First-principles data

[DFT (LDA)] TiSeTe (No. 156), lattice fixed to that of MnSeTe: computed band-gap energy = 0.00 eV
[DFT-HSE06] NaAuI2 (No. 194): computed band-gap energy = 3.63 eV
[DFT-HSE06] zinc-blende BeS, (001) biaxial strain, ε∥ = +3%, ε⊥ = 0: computed band-gap energy = 4.03 eV [lab value: unstrained BeS (F-43m): band gap = 5.5 eV]
[DFT-r2SCAN] Hf3WO8 (No. 71), lattice fixed to that of Ir3WO8: computed band-gap energy = 0.00 eV
[DFT-HSE06] Cu3Au-type Pt3Sn, +2% equibiaxial strain in (001): computed band-gap energy = 0.00 eV
[DD-r2SCANH] Mg3CdZn4S8 (No. 156): computed band-gap energy = 3.64 eV
[DD-r2SCANH] In2AlGaS4 (No. 8): computed band-gap energy = 1.80 eV
[DFT-HSE06] YAgOS (No. 166): computed band-gap energy = 2.08 eV